{"formula": "LaTaGe", "sg": "P4/nmm", "case": "Ga substituting for Ge, 1 in 8", "xc": "DFT-r2SCAN", "lattice parameter a [Å]": 4.082, "lattice constant c [Å]": 8.484, "average distance from the dopant site to its 8 nearest neighbors [Å]": 2.926, "relative change in mean atomic volume [%]": 0.601}
{"formula": "cubic SnPtHf6", "sg": "Pm-3", "xc": "DFT-r2SCAN", "lattice parameter a [Å]": 5.472}
{"formula": "SrZnOTe", "sg": "P21", "case": "In substituting for Zn, 1 in 8", "xc": "DFT-HSE06", "lattice parameter a [Å]": 4.261, "b-axis lattice constant [Å]": 6.484, "lattice constant c [Å]": 7.359, "average distance from the dopant site to its 2 nearest neighbors [Å]": 2.255, "relative change in mean atomic volume [%]": 1.961}
{"formula": "TiNb5C2N4", "sg": "P1", "case": "B substituting for C (next to 6 Nb), 1 in 8", "xc": "DFT-r2SCAN", "lattice parameter a [Å]": 3.119, "b-axis lattice constant [Å]": 6.253, "lattice constant c [Å]": 7.006, "average distance from the dopant site to its 6 nearest neighbors [Å]": 2.197, "relative change in mean atomic volume [%]": 0.376}
{"formula": "Be2CdZn2Se5", "sg": "R3m", "xc": "DFT-HSE06", "lattice parameter a [Å]": 3.924, "lattice constant c [Å]": 48.86}
{"formula": "alpha-Ga2O3", "sg": "R-3c", "case": "point defect Li_Ga, site fraction 1/16", "xc": "DFT-r2SCAN", "lattice parameter a [Å]": 4.983, "lattice constant c [Å]": 13.54, "average distance from the dopant site to its 6 nearest neighbors [Å]": 2.098, "relative change in mean atomic volume [%]": 0.629}
{"formula": "cubic In7Te", "sg": "Fm-3m", "xc": "DFT-r2SCAN", "lattice parameter a [Å]": 9.617}
{"formula": "tetragonal PdHf2Ge2", "sg": "P4/mbm", "xc": "DFT-r2SCAN", "lattice parameter a [Å]": 6.597, "lattice constant c [Å]": 3.995, "volumetric mass density [g cm⁻³]": 11.62, "mean nearest-neighbour (NN) spacing [Å]": 2.579, "minimum nearest-neighbour distance [Å]": 2.458}
{"formula": "cubic RuTiK2O6", "sg": "Fm-3m", "xc": "DFT-r2SCAN", "lattice parameter a [Å]": 7.753}
{"formula": "Ni3Ti-type Pd3Ti", "expt.": "a = 5.49, c = 8.98 Å (DO24)", "xc": "DFT-r2SCAN", "lattice parameter a [Å]": 5.508, "lattice constant c [Å]": 8.985}
{"formula": "epsilon-Fe3Ge", "case": "point defect Cu_Ge, site fraction 1/6", "xc": "DFT-r2SCAN", "lattice parameter a [Å]": 5.168, "lattice constant c [Å]": 4.211, "average distance from the dopant site to its 12 nearest neighbors [Å]": 2.576, "relative change in mean atomic volume [%]": -0.524}
{"formula": "monoclinic MnPSe4", "sg": "C2/m", "case": "point defect Cl_Se (next to 1 Mn and 2 P), site fraction 1/24", "xc": "rVV10", "lattice parameter a [Å]": 12.03, "b-axis lattice constant [Å]": 3.568, "lattice constant c [Å]": 6.243, "average distance from the dopant site to its 3 nearest neighbors [Å]": 2.707, "relative change in mean atomic volume [%]": 0.841}
{"formula": "NpFe4Al8", "sg": "I4/mmm", "case": "Si substituting for Al (14-fold site), 12.5% Si", "xc": "DFT-PBEsol", "lattice parameter a [Å]": 8.549, "lattice constant c [Å]": 4.935, "average distance from the dopant site to its 14 nearest neighbors [Å]": 2.808, "relative change in mean atomic volume [%]": -1.705}
{"formula": "monoclinic SbFeO2F2", "sg": "C2/c", "case": "point defect As_O, site fraction 1/12", "xc": "DFT-r2SCAN", "lattice parameter a [Å]": 12.30, "b-axis lattice constant [Å]": 5.111, "lattice constant c [Å]": 5.551, "average distance from the dopant site to its 3 nearest neighbors [Å]": 2.134, "relative change in mean atomic volume [%]": 5.869}
{"formula": "Sn2Ge4SeTe5", "sg": "Pm", "xc": "DFT-r2SCAN", "lattice parameter a [Å]": 4.533, "b-axis lattice constant [Å]": 4.209, "lattice constant c [Å]": 18.69}
{"formula": "monoclinic Bi4Ti", "sg": "C2/c", "xc": "DFT-r2SCAN", "lattice parameter a [Å]": 10.36, "b-axis lattice constant [Å]": 10.31, "lattice constant c [Å]": 5.673}